crystal; case; method; remark; result
1,2,4-triazole adsorbed on Si(100)-(2×1), with one OH and one H on each dimer, and every OH on the same side of the row; coverage 0.85 per nm², intact; r²SCAN+rVV10; not checked against measurements; adsorption energy (negative if bound) -0.83 eV
CH3OH adsorbate on Mo3Si(110), Si-terminated; -; rev-vdW-DF2; this method missed its lab check; "adsorption energy (negative if bound) -0.75 eV; formation energy (against CH4(g), H2O(g) and H2(g)) 0.43 eV"
MoCl5 adsorbate on the (101) surface of α-cristobalite SiO2 bearing 2.4 Me3SiO– and 2.4 OH groups per nm²; coverage 0.61 per nm², intact; RPBE-D3//r²SCAN+rVV10; "not checked against measurements; distant slab atoms move, so it may depend on the cell's size; one of several forms of this termination"; adsorption energy (negative if bound) -0.45 eV
aminated m-HfO2(001) (3.8 bridging NH2, 3.8 bridging OH per nm²) with adsorbed BCl3; coverage 0.95 per nm², intact; RPBE-D3//r²SCAN+rVV10; "not checked against measurements; the surface is metastable, as it has a lower form"; adsorption energy (negative if bound) -1.26 eV
SiMe3(NHSiMe3) adsorbed on fluorinated α-Al2O3(0001), with 15.3 bridging F per nm²; coverage 0.73 per nm², intact; r²SCAN+rVV10; not checked against measurements; adsorption energy (negative if bound) -0.46 eV
Ru(acac)2(CO)2 adsorbed on Ru(0001); acac: acetylacetonate; rev-vdW-DF2; this method missed its lab check; "adsorption energy (negative if bound) -2.88 eV; formation energy (against Ru(s), CH4(g), H2O(g) and H2(g)) 11.53 eV"
CH3CH2CH3 adsorbate on Al3Ta(110), Al-terminated; -; rev-vdW-DF2; this method missed its lab check; "adsorption energy (negative if bound) -0.29 eV; formation energy (against CH4(g) and H2(g)) 1.04 eV"
SiCl4/Nb(110), clean surface; coverage 0.81 per nm², intact; vdW-DF2; "the same calculation in r2SCAN+rVV10 missed its lab check; at best metastable, as a reacted form is lower in r2SCAN+rVV10"; adsorption energy (negative if bound) -0.35 eV
Ni(iPr-amd)2 adsorbed on Si-terminated NiSi2(111); iPr-amd: N,N'-diisopropylacetamidinate; rev-vdW-DF2; this method missed its lab check; "adsorption energy (negative if bound) -3.14 eV; formation energy (against Ni(s), CH4(g), NH3(g) and H2(g)) 11.85 eV"
AlMe3 adsorbed on 4H-SiC(0001), with one OH on each top Si atom; coverage 1.02 per nm², intact; HSE06-D3//r²SCAN+rVV10; "not checked against measurements; an idealized termination; counts from the monomer, though the vapour can be largely dimers"; adsorption energy (negative if bound) -0.82 eV
H2O adsorbed on bare cubic TaN(100), distorted; coverage 0.65 per nm², intact; RPA@PBEsol//r²SCAN+rVV10; "not checked against measurements; the thin slab distorts; the surface is metastable, as it has a lower form; at best metastable, as a reacted form is lower in r2SCAN+rVV10"; adsorption energy (negative if bound) -0.83 eV
CH3NH2 adsorbed on the Ni/Si-terminated NiSi(111) surface; -; RPBE//rev-vdW-DF2; the same calculation in rev-vdW-DF2 missed its lab check; "adsorption energy (negative if bound) -0.86 eV; formation energy (against CH4(g), NH3(g) and H2(g)) 0.30 eV"
NH3 on β-Si3N4(0001) with 6.0 Si-H and 6.0 NH per nm²; coverage 0.67 per nm², intact; rev-vdW-DF2//r²SCAN+rVV10; not checked against measurements; adsorption energy (negative if bound) -0.33 eV
Cr(CO)6/Cu(111), clean surface; coverage 1.14 per nm², intact; vdW-DF2; "the same calculation in r2SCAN+rVV10 missed its lab check; at best metastable, as a reacted form is lower in r2SCAN+rVV10"; adsorption energy (negative if bound) -0.33 eV
GaEt3 adsorbed on fluorinated wurtzite ZnO(10-10), with 11.9 F per nm²; coverage 0.75 per nm², intact; r²SCAN+rVV10; "not checked against measurements; partly dissociated, with a bond stretched by over 18%; the surface is metastable, as it has a lower form; at best metastable, as a reacted form is lower in r2SCAN+rVV10; a bond of the surface opens"; adsorption energy (negative if bound) -1.33 eV
EtNH2 adsorbed on TiN(111), with a full layer of NH in the places of the next N; coverage 1.08 per nm², intact; rev-vdW-DF2; "not checked against measurements; an idealized termination"; adsorption energy (negative if bound) -0.34 eV